According to GGA-PBEsol, an isolated W atom on Rh(111) precovered with 1/4 monolayer of C (remark: the same calculation in r2SCAN+rVV10 missed its lab check on metal adatoms; the added element's arrangement is assumed; one such structure, met by chance) has an adsorption energy from the free atom, once it has entered or rearranged the surface of -9.724 eV.
At the r2SCAN+rVV10 level, a lone Co adatom on the Ti-alloyed Cu(111) surface, with Ti in 25% of top-layer sites (remark: this method missed its lab check on metal adatoms; functionals disagree on its spin; the added element's arrangement is assumed; one such structure, met by chance) shows an adsorption energy from the free atom, once it has entered or rearranged the surface of -4.195 eV.